We ran r2SCAN on Gd3YO6 [R-3] (remark: without scattering by spins) and found that its lattice contribution to the thermal conductivity along a at room temperature (Boltzmann transport, r2SCAN functional) is 10.47 W m⁻¹ K⁻¹, its r2SCAN lattice thermal conductivity κ_L in the b direction at room temperature from the phonon Boltzmann equation is 10.47 W m⁻¹ K⁻¹, its lattice thermal conductivity along the c axis at room temperature (BTE, r2SCAN) is 9.54 W m⁻¹ K⁻¹, its κ_L (avg., isotopically pure, 300 K, r2SCAN-BTE) is 10.22 W m⁻¹ K⁻¹ and its highest principal lattice thermal conductivity (LTC) at room temperature from an r2SCAN phonon BTE calculation is 10.47 W m⁻¹ K⁻¹.
We ran r²SCAN+rVV10 on La5Zn2O2 [Ima2] and found that its modulus of rigidity is 18 GPa and its Young's modulus is 49 GPa.
We ran HSE06 on LuBiO3 [R3c] and found that its calculated VBM–CBM gap is 4.42 eV.
When Co2FeGa [Fm-3m] is calculated with PBEsol, the phonon contribution to the resistivity at room temperature along the best-conducting axis is 6.09 micro-ohm cm, the average phonon-limited current spin polarization is 89 %, the magnitude of the mean phonon-limited current spin polarization is 89 % and the maximum spin polarization of the phonon-limited current over all directions is 89 %.
We ran r2SCAN on Zn2AlO2N [Cmc21] and found that its lattice contribution to the thermal conductivity along a at room temperature (Boltzmann transport, r2SCAN functional) is 23.57 W m⁻¹ K⁻¹, its r2SCAN lattice thermal conductivity κ_L in the b direction at room temperature from the phonon Boltzmann equation is 26.60 W m⁻¹ K⁻¹, its lattice thermal conductivity along the c axis at room temperature (BTE, r2SCAN) is 26.43 W m⁻¹ K⁻¹, its phonon mean-free-path at a normalised accumulated thermal conductivity of 0.5 at room temperature (Peierls–Boltzmann equation, r²SCAN) is 233.9 nm, its κ_L (avg., isotopically pure, 300 K, r2SCAN-BTE) is 26.85 W m⁻¹ K⁻¹ and its Γ_4ph/Γ_total of heat-carrying phonons at room temperature (r2SCAN, BTE) is 6.5 %.
When V3Te4 [C2/m] is calculated with r²SCAN+rVV10, the calculated VBM–CBM gap is 0.00 eV.
When ScSbTe3 [Pnma] is calculated with an independent-particle absorption spectrum (r²SCAN+D4, shifted to HSE06's gap), the calculated energy of the absorption threshold above the fundamental gap is 0.16 eV, the birefringence Δn at 589 nm is 1.025 and the 589 nm refractive index is 4.71.
When Ba3NF3 [Pm-3m] is calculated with HSE06, the calculated VBM–CBM gap is 1.62 eV.